Computed values

According to DFT (LDA), MgRu2P (Cmcm) has a density of states within about 0.2 eV of the Fermi level of 0.590 states/eV per atom.
According to hybrid DFT (HSE06), BiIn₂Te (P4/mmm) (lattice fixed to that of In₂BiSe) has a density of states within about 0.2 eV of the Fermi level of 0.282 states/eV per atom and a mean Fermi velocity of 11.70 10⁵ m/s.
At the DFT (r2SCAN) level, Pd₂Si (P6̄2m) shows a density of states within about 0.2 eV of the Fermi level of 0.201 states/eV per atom.
At the WC level, CdTiMg₂ (P4/mmm) shows a density of states within about 0.2 eV of the Fermi level of 0.960 states/eV per atom and a mean Fermi velocity of 3.053 10⁵ m/s.
According to DFT (LDA), MoTiS₂Te₂ (P6̄m2) (remark: doubtful: the smearing may have much effect on the result) has a density of states within about 0.2 eV of the Fermi level of 0.618 states/eV per atom and a largest spin moment on one atom of 0.000 μB.
At the r2SCAN-L level, W₇Nb (P4/mmm) (+3.6% axial strain along [110] at fixed cross-section) shows a density of states within about 0.2 eV of the Fermi level of 0.370 states/eV per atom.
At the mBEEF level, VMnInCl₆ (P312) shows a density of states within about 0.2 eV of the Fermi level of 0.505 states/eV per atom, a spin polarisation near the Fermi level of 99.91 % and a largest spin moment on one atom of 4.522 μB.
At the DFT-PBEsol level, CrRuFeGa (F-43m) (on the lattice of CrRuFeAl) shows a density of states within about 0.2 eV of the Fermi level of 0.886 states/eV per atom, a mean Fermi velocity of 1.500 10⁵ m/s, a spin polarisation near the Fermi level of 90.37 % and a largest spin moment on one atom of 1.215 μB.
According to DFT-PBEsol, Ga₄Ba₃Ge₂ (C2/m) (lattice fixed to that of Ba₃Ga₄Si₂) has a density of states within about 0.2 eV of the Fermi level of 0.467 states/eV per atom.
At the DFT-PBEsol level, In₃GaN₂Sb₂ (Pm) (uniaxial [001] strain of +2.4%) (remark: doubtful: the average over energy may be far from the value at the Fermi level itself, and can even change the other way) shows a density of states within about 0.2 eV of the Fermi level of 0.319 states/eV per atom.
According to DFT-PBEsol, Cu₂MgBaP₂ (P3̄m1) (+1.5% (101̄0) biaxial strain) has a density of states within about 0.2 eV of the Fermi level of 0.119 states/eV per atom, an energy relative to the unstrained cell of 3.332 meV/atom and a mean in-plane stress, positive in tension of 1.963 GPa.
According to DFT (LDA), Pd₃PtGe₄ (Pm) (under +1.12% shear between [100] and [010]) has a density of states within about 0.2 eV of the Fermi level of 0.272 states/eV per atom.
At the DFT (r2SCAN) level, Cu2O (Fm-3m) shows a density of states within about 0.2 eV of the Fermi level of 1.328 states/eV per atom and a mean Fermi velocity of 1.080 10⁵ m/s.
According to DFT (r2SCAN), Ru₃V (I4/mmm) has a density of states within about 0.2 eV of the Fermi level of 1.056 states/eV per atom and a mean Fermi velocity of 4.412 10⁵ m/s.
According to DFT-PBEsol, Ga₄La₅ (C2/m) has a density of states within about 0.2 eV of the Fermi level of 0.872 states/eV per atom.
According to MS2, SnGa₃Co₄ (P4/mmm) (uniaxial [100] strain of -0.75%) has a density of states within about 0.2 eV of the Fermi level of 0.439 states/eV per atom.